First-principles data

Calculations on the (112̄0) face of Mg₃STe₂ in P3̄m1, No. 164 (10.0 Å thin film) with revPBE+D3(BJ) yield an ionization energy of 4.5 eV.